DFT results

Within PBE0-D3(BJ)/SMD//B3LYP-D4, the aqueous cleavage of the Si-N bond of Si(OSiH3)2(NH2)-NHSiH3 (a cluster model of silicon oxynitride) by HF with H3PO4 (3 further explicit waters, etchant at 1 mol/L, its parts already together, associative path) (remark: this method missed its lab check; in ωB97M-V/SMD it lies below a neighboring minimum, so is no barrier from that side) is found to have a relative free energy of the H-transfer TS6 with respect to the isolated reactants at 25 °C of -38.9 kJ/mol.